Simulation summary

compound  symmetry  theory  shear modulus of elasticity [GPa]  tensile modulus [GPa]  expt.
tetragonal TaSiAs  P4/nmm  r2SCAN  109  269  -
rhombohedral ZnInAsSe  R3m  r2SCAN+rVV10  28  72  -
orthorhombic CaV2O5  Pmmn  r2SCAN  49  122  -
rhombohedral Nd4Zn3Ga  R-3m  r2SCAN  27  70  -
orthorhombic La2GeSi2  Cmcm  r2SCAN  39  99  -
HfCuGeAs  P4/nmm  r2SCAN  75  189  -
hexagonal Y3Al  P63/mmc  r2SCAN  29  72  -
rhombohedral GaGeTe  R-3m  r2SCAN+rVV10  23  55  -
tetragonal Ra4OF6  P42/nmc  r2SCAN  18  47  -
orthorhombic SrTa8O14  Pbam  r2SCAN  119  298  -
orthorhombic Pt3SnBi2  Cmcm  r2SCAN  35  95  -
tetragonal KInTe2  I4/mcm  r2SCAN+rVV10  14  34.5  -
triclinic Zr3SnO8  P1  r2SCAN  86  226  -
orthorhombic Si2Se  Cmcm  r2SCAN+rVV10  27  67  -
brownmillerite Sr2In2O5  Ima2  r2SCAN  46  121  -
Al3BN4  Pmn21  r2SCAN  158  389  -
triclinic K2SnSe3  P-1  r2SCAN+rVV10  8  21  -
orthorhombic Sr3AsP  Pnma  r2SCAN  25  61  -
hexagonal PtZn2Ga  P63/mmc  r2SCAN  48  128  -
orthorhombic PbCd2O4  Pbam  r2SCAN  43  116  -
triclinic LiGeSbSe3  P1  r2SCAN+rVV10  22  54  -
BeSiBiP  Cc  r2SCAN  52  125  -
orthorhombic Ni5Al6  Immm  r2SCAN  83  213  -
Cu3AsSe2S2  Pmn21  r2SCAN  32  83  -
orthorhombic ordered Sr0.25Ca0.75O  Cmmm  PBEsol  73  178  -
tetragonal Co4Be3B  P4/mmm  PBEsol  140  351  -
rhombohedral DyMg2Cr3S8  R-3m  r2SCAN  31  83  -
BaMn2Sb2  I4/mmm  r2SCAN  21  53  -
Sc2Mg2Rh  I4/mmm  r2SCAN  31  81  -
orthorhombic Sc2InO  Cmcm  r2SCAN  46  120  -
ZnAl2O4 spinel  Fd-3m  r2SCAN  110  282  shear modulus 95.1 GPa (gahnite, Voigt-Reuss-Hill average, Brillouin scattering), Young's modulus 230 GPa (ceramic)
tetragonal MgSnP2  I-42d  r2SCAN  29  76  -